Simulation summary

clean TiN(100) surface, reaction Hf(NMe2)4 → C8H23HfN4* + H* (by C-H scission, on the surface's metal atoms; Hf(NMe2)4 = tetrakis(dimethylamido)hafnium) at a full inhibitor layer of 3-hexyne (bound by hexyne → C6H9* + ½ H2; 2.8 per nm²), 1.78 nm² slab cell, gas phase at 10 Pa / transition-state theory on rev-vdW-DF2//r2SCAN+rVV10 (remark: not checked against measurements; from a constrained structure, not a true saddle; its electronic state is in doubt; with estimated vibrations) / Arrhenius activation energy Ea with the adsorbed state as initial state, T = 250 °C 1.47 eV / log10(k/s⁻¹) from the adsorbed state at 250 °C -6.4
NH2/OH/NH-terminated amorphous Si2N2O (1.7, 3.4 and 3.4 groups/nm², respectively), reaction Ru(tmm)(CO)3 → Ru(tmm)(CO)2* + CO (Ru(tmm)(CO)3 = tricarbonyl(trimethylenemethane)ruthenium) at a full inhibitor layer of (dimethylamino)trimethylsilane (bound by SiMe3(NMe2) + H* → SiC3H9* + C2H7N; 2.5 per nm²), 1.18 nm² slab cell, gas phase at 10 Pa / transition-state theory on rev-vdW-DF2//r2SCAN+rVV10 (remark: not checked against measurements; a spectator ligand has slipped on or left its metal; from a constrained structure, not a true saddle; its edge-sharing tetrahedra may be unusually reactive; one patch of a glass that a learned potential made; the slab has a lower form; with estimated vibrations) / Arrhenius activation energy Ea with the adsorbed state as initial state, T = 250 °C 2.80 eV / log10(k/s⁻¹) from the adsorbed state at 250 °C -13.3 / decadic logarithm of the reverse reaction rate constant, k in s⁻¹, at 250 °C 10.9 / log10 of the reaction probability per surface collision at 250 °C -28.5
amorphous SiO2 film surface with an areal OH density of 4.1/nm², reaction O-H* + Ru(dmbd)(CO)3 → O-Ru(CO)3(dmbd·H)* (Ru(dmbd)(CO)3 = tricarbonyl(2,3-dimethylbutadiene)ruthenium) at a full inhibitor layer of acetic acid (bound by AcOH + OH* → C2H3O2* + H2O; 3.4 per nm²), less one molecule per cell,, 1.45 nm² slab cell, gas phase at 10 Pa / transition-state theory on optB88-vdW//r2SCAN+rVV10 (remark: not checked against measurements; one patch of a glass that a learned potential made; the slab has a lower form; with estimated vibrations) / Arrhenius activation energy Ea with the adsorbed state as initial state, T = 250 °C 1.23 eV / log10(k/s⁻¹) from the adsorbed state at 250 °C 0.9 / decadic logarithm of the reverse reaction rate constant, k in s⁻¹, at 250 °C 2.9 / log10(r_fwd / s⁻¹) per site at 250 °C, reverse reaction neglected -5.2
amorphous Si3N4, surface groups: 4.3 NH2/nm² + 4.3 NH/nm², reaction B2H6 → B2H6* (in which its B-H bond parts), 1.16 nm² slab cell, gas phase at 10 Pa / transition-state theory on ωB97M-V//r2SCAN+rVV10 (remark: r2SCAN+rVV10 missed its lab check on sticking probabilities; its edge-sharing tetrahedra may be unusually reactive; one patch of a glass that a learned potential made; the slab has a lower form) / Arrhenius activation energy Ea with the adsorbed state as initial state, T = 250 °C 0.16 eV / log10(k/s⁻¹) from the adsorbed state at 250 °C 10.1 / log10(r_fwd / s⁻¹) per site at 250 °C, reverse reaction neglected 3.1
bare W(110) surface, reaction HfCp2Cl2 → Hf(C5H5)2Cl* + Cl* (HfCp2Cl2 = dichlorobis(cyclopentadienyl)hafnium) at a full inhibitor layer of aniline (bound by aniline → C6H6N* + ½ H2; 2.0 per nm²), less one molecule per cell,, 1.48 nm² slab cell, gas phase at 10 Pa / transition-state theory on r2SCAN+rVV10 (remark: not checked against measurements; with estimated vibrations) / Arrhenius activation energy Ea with the adsorbed state as initial state, T = 250 °C 0.29 eV / log10 of the pre-exponential factor for the reaction from the adsorbed state in s⁻¹ at 250 °C 13.1 / log10(k/s⁻¹) from the adsorbed state at 250 °C 10.3 / decadic logarithm of the reverse reaction rate constant, k in s⁻¹, at 250 °C 7.4 / log10(r_fwd / s⁻¹) per site at 250 °C, reverse reaction neglected 4.1
bare Cu(111) surface, reaction HfCl4 → HfCl3* + Cl* at a full inhibitor layer of ethanol (bound by EtOH → C2H5O* + ½ H2; 4.7 per nm²), 1.48 nm² slab cell, gas phase at 10 Pa / transition-state theory on r2SCAN+rVV10 (remark: not checked against measurements; from a constrained structure, not a true saddle; includes a rearrangement of the surface; the inhibitors move aside, over an unknown barrier; the top may be a constrained point on the way into the layer; with estimated vibrations) / Arrhenius activation energy Ea with the adsorbed state as initial state, T = 250 °C 0.33 eV / log10 of the pre-exponential factor for the reaction from the adsorbed state in s⁻¹ at 250 °C 14.0 / log10(k/s⁻¹) from the adsorbed state at 250 °C 10.8 / decadic logarithm of the reverse reaction rate constant, k in s⁻¹, at 250 °C -11.1 / log10 of the reaction probability per surface collision at 250 °C -3.2
bare Ru(0001) surface, reaction HfCp(OMe)3 → C8H13HfO3* + H* (by C-H scission; HfCp(OMe)3 = (cyclopentadienyl)trimethoxohafnium) at a full inhibitor layer of butanethiol (bound by BuSH → C4H9S* + ½ H2; 5.7 per nm²), 1.57 nm² slab cell, gas phase at 10 Pa / transition-state theory on optB88-vdW//r2SCAN+rVV10 (remark: not checked against measurements; from a constrained structure, not a true saddle; the inhibitors move aside, over an unknown barrier; with estimated vibrations) / Arrhenius activation energy Ea with the adsorbed state as initial state, T = 250 °C 4.07 eV / log10(k/s⁻¹) from the adsorbed state at 250 °C -30.8 / log10 of the reaction probability per surface collision at 250 °C -43.4
bare Mo(110) surface, reaction Ru(EtCp)2 → C14H17Ru* + H* (by C-H scission; Ru(EtCp)2 = bis(ethylcyclopentadienyl)ruthenium) at a full inhibitor layer of butanethiol (bound by BuSH → C4H9S* + ½ H2; 5.9 per nm²), less one molecule per cell,, 1.54 nm² slab cell, gas phase at 10 Pa / transition-state theory on optB88-vdW//r2SCAN+rVV10 (remark: not checked against measurements; an unconfirmed saddle; the inhibitors move aside, over an unknown barrier; with estimated vibrations) / Arrhenius activation energy Ea with the adsorbed state as initial state, T = 250 °C 1.46 eV / log10(k/s⁻¹) from the adsorbed state at 250 °C -1.2 / decadic logarithm of the reverse reaction rate constant, k in s⁻¹, at 250 °C 6.5 / log10 of the reaction probability per surface collision at 250 °C -12.1
amorphous TiO2 with 4.1 OH per nm², reaction O-H* + Hf(MeCp)2Me(OMe) → O-Hf(MeCp)2Me* + MeOH (Hf(MeCp)2Me(OMe) = methoxo(methyl)bis(methylcyclopentadienyl)hafnium), 1.46 nm² cell, gas at 10 Pa / transition-state theory on optB88-vdW//r2SCAN+rVV10 (remark: r2SCAN+rVV10 missed its lab check on sticking probabilities; one patch of a glass that a learned potential made; with estimated vibrations) / Arrhenius activation energy Ea with the adsorbed state as initial state, T = 250 °C 0.33 eV / log10(k/s⁻¹) from the adsorbed state at 250 °C 11.3 / decadic logarithm of the reverse reaction rate constant, k in s⁻¹, at 250 °C 9.6 / log10 of the reaction probability per surface collision at 250 °C 0.0
amorphous Ta2O5 film surface with an areal OH density of 4.7/nm², reaction Ru(dmbd)(CO)3 → Ru(dmbd)(CO)2* + CO (Ru(dmbd)(CO)3 = tricarbonyl(2,3-dimethylbutadiene)ruthenium), 1.27 nm² slab cell, gas phase at 10 Pa / transition-state theory on r2SCAN+rVV10 (remark: this method missed its lab check on sticking probabilities; one patch of a glass that a learned potential made; other bonds change too; the slab has a lower form) / Arrhenius activation energy Ea with the adsorbed state as initial state, T = 250 °C 1.76 eV / log10 of the pre-exponential factor for the reaction from the adsorbed state in s⁻¹ at 250 °C 13.5 / log10(k/s⁻¹) from the adsorbed state at 250 °C -3.5 / decadic logarithm of the reverse reaction rate constant, k in s⁻¹, at 250 °C 7.0 / log10 of the reaction probability per surface collision at 250 °C -11.5
hydroxylated m-ZrO2(-111) slab carrying 4.5 bridging OH per nm², reaction O-H* + Ru(EtCp)2 → O-Ru(EtCp)* + EtCpH (Ru(EtCp)2 = bis(ethylcyclopentadienyl)ruthenium) at a full inhibitor layer of 3-hexyne (bound by hexyne + H* → C6H11*; 3.0 per nm²), less one molecule per cell,, 1.33 nm² slab cell, gas phase at 10 Pa / transition-state theory on rev-vdW-DF2//r2SCAN+rVV10 (remark: not checked against measurements; the reference layer relaxed to a lower form; with estimated vibrations) / Arrhenius activation energy Ea with the adsorbed state as initial state, T = 250 °C 1.96 eV / log10(k/s⁻¹) from the adsorbed state at 250 °C -6.4 / decadic logarithm of the reverse reaction rate constant, k in s⁻¹, at 250 °C 12.7 / kB T² d ln k_des/dT for the gaseous product at 250 °C 0.90 eV / log10 k_des (k_des in s⁻¹) for the gaseous product at 250 °C 11.3 / log10 of the reaction probability per surface collision at 250 °C -21.1
amorphous HfO2 film surface with an areal OH density of 6.7/nm², reaction O-H* + MoCl5 → O-MoCl4* + HCl at a full inhibitor layer of ethanol (bound by EtOH + OH* → C2H5O* + H2O; 5.9 per nm²), less one molecule per cell,, 1.19 nm² slab cell, gas phase at 10 Pa / transition-state theory on r2SCAN+rVV10 (remark: not checked against measurements; from a constrained structure, not a true saddle; its electronic state is in doubt; one patch of a glass that a learned potential made; with estimated vibrations) / Arrhenius activation energy Ea with the adsorbed state as initial state, T = 400 °C 0.25 eV / log10 of the pre-exponential factor for the reaction from the adsorbed state in s⁻¹ at 400 °C 10.7 / log10(k/s⁻¹) from the adsorbed state at 400 °C 8.8
amorphous Al2O3 film surface with an areal OH density of 7.2/nm², reaction [C4H9O3P]H* + HfCl4 → [C4H9O3P]HfCl3* + HCl at a full inhibitor layer of butylphosphonic acid (bound by BuPO3H2 + OH* → PC4H10O3* + H2O; 5.4 per nm²), 1.11 nm² slab cell, gas phase at 10 Pa / transition-state theory on ωB97M-V//r2SCAN+rVV10 (remark: not checked against measurements; from a constrained structure, not a true saddle; one patch of a glass that a learned potential made; the reference layer relaxed to a lower form; the slab has a lower form; the top may be a constrained point on the way into the layer; with estimated vibrations) / Arrhenius activation energy Ea with the adsorbed state as initial state, T = 250 °C 0.75 eV / log10(k/s⁻¹) from the adsorbed state at 250 °C 5.3 / log10 of the reaction probability per surface collision at 250 °C -7.7
bare Co(0001), reaction Ru(C6H6)(chd) → C12H13Ru* + H* (by C-H scission; Ru(C6H6)(chd) = (benzene)(1,3-cyclohexadiene)ruthenium), 0.84 nm² cell, gas at 10 Pa / transition-state theory on rev-vdW-DF2//r2SCAN+rVV10 (remark: this method missed its lab check on sticking probabilities; a higher saddle may lie on the way; crowded by its periodic images; the adsorbed molecule has a nearly broken bond) / Arrhenius activation energy Ea with the adsorbed state as initial state, T = 250 °C 1.01 eV / log10(k/s⁻¹) from the adsorbed state at 250 °C 3.1
amorphous InGaZnO4 film surface with an areal OH density of 6.9/nm², reaction [C4H9S]* + MoO2Cl2 → Cl* + [C4H9S]MoO2Cl at a full inhibitor layer of butanethiol (bound by BuSH + OH* → C4H9S* + H2O; 5.2 per nm²), less one molecule per cell,, 1.16 nm² slab cell, gas phase at 10 Pa / transition-state theory on r2SCAN+rVV10 (remark: not checked against measurements; an unconfirmed saddle; one patch of a glass that a learned potential made; the slab has a lower form; with estimated vibrations) / Arrhenius activation energy Ea with the adsorbed state as initial state, T = 400 °C 0.26 eV / log10 of the pre-exponential factor for the reaction from the adsorbed state in s⁻¹ at 400 °C 13.2 / log10(k/s⁻¹) from the adsorbed state at 400 °C 11.3 / decadic logarithm of the reverse reaction rate constant, k in s⁻¹, at 400 °C 10.9 / log10 of the reaction probability per surface collision at 400 °C -1.4